At the DFT (LDA) level, a sheet of TiPS3 (R-3) (1 layer) (remark: doubtful) shows an E_vac − E_F of 4.32 eV.
Experiment gives the (111) surface of Ag (Fm-3m) a work function of 4.6 eV (single crystal, (111) face, UPS secondary electron cutoff). According to DFT-PBE, the (111) surface of elemental silver (Fm-3m) (7.2 Å thick) has an E_vac − E_F of 4.59 eV.
At the DFT-PBE level, a 2D sheet of Hf1 Se4 Ti1 (C2/m) (1-layer slab) shows an E_vac − E_F of 5.22 eV.
At the DFT-PBEsol level, a (001) thin film of tungsten silicide (thickness ≈ 8 Å) shows an E_vac − E_F of 4.54 eV.
At the BLYP level, the (11-20) surface of LiFeN (P63mc) (7.3 Å film) (remark: doubtful) shows an E_vac − E_F of 2.98 eV.
Measurements on the (111) surface of Ni (Fm-3m) find a work function of 5.22 eV (fcc, single crystal, (111) face, thermionic emission). At the DFT (LDA) level, the (111) surface of fcc nickel (5.9 Å thick) shows an E_vac − E_F of 5.49 eV.
At the PW91 level, the (110) surface of Ge1 Ir1 Rh1 Zn1 (F-43m) (4.3 Å thick) shows an E_vac − E_F of 4.85 eV.
According to DFT-r2SCAN, the (11-20) surface of Cu1 Ir1 (R-3m) (6.7 Å thick) has an E_vac − E_F of 4.70 eV.
At the DFT-PBEsol level, the (110) surface of HfZr2N3 (I4/mmm) (9.1 Å film) shows an E_vac − E_F of 2.20 eV.
At the DFT-PBE level, the (100) surface of N2 Sn1 Sr1 (P4/nmm) (6.0 Å thick) shows an E_vac − E_F of 3.59 eV.
According to DFT-PBEsol, a (100) thin film of indium(III) antimonide (thickness ≈ 12 Å) has an E_vac − E_F of 4.42 eV.
At the DFT-PBEsol level, a 2D sheet of Hf1 Se8 Sn2 Zr1 shows an E_vac − E_F of 5.88 eV.